Formula	Space group	System	Theory	Result
TiMo4	R-3m, No. 166	titanium-site tantalum (TaTi), site fraction 1/7	HSE06	density of states within about 0.4 eV of the Fermi energy 0.421 states/eV per atom
TaFe4Zn	F-43m	Zr substituting for Ta, 1 in 4	PBEsol	density of states within about 0.4 eV of the Fermi energy 0.774 states/eV per atom; spin polarization near EF -7.09 %; total spin moment per cell 22.55 Bohr magnetons; largest local spin magnetic moment μ_spin 1.566 Bohr magnetons
Nb5Co4Ru2Pt	Imm2, No. 44	-	r2SCAN	density of states within about 0.4 eV of the Fermi energy 0.897 states/eV per atom
La6RhSb2	P31m	Bi substituting for Sb, 1 in 6	optB86b-vdW	density of states within about 0.4 eV of the Fermi energy 1.182 states/eV per atom
CoS2	Pa-3, No. 205	neutral cobalt vacancy (VCo), supercell of 24 atoms	LDA	density of states within about 0.4 eV of the Fermi energy 0.497 states/eV per atom; spin polarization near EF 35.92 %; total spin moment per cell 4.847 Bohr magnetons; largest local spin magnetic moment μ_spin 0.656 Bohr magnetons
LaMo2Si2C	P4/mmm, No. 123	carbon-site nitrogen (NC), N doping level: 25%	r2SCAN	density of states within about 0.4 eV of the Fermi energy 0.482 states/eV per atom
CoPdAu2In	P3m1, No. 156	indium-site magnesium (MgIn), site fraction 1/6	r2SCAN+rVV10	density of states within about 0.4 eV of the Fermi energy 0.457 states/eV per atom; total spin moment per cell 0.040 Bohr magnetons; largest local spin magnetic moment μ_spin 2.142 Bohr magnetons
WMoSTe3	Pm	I substituting for Te (site 3 of 6), 1 in 12	r2SCAN-L	density of states within about 0.4 eV of the Fermi energy 0.329 states/eV per atom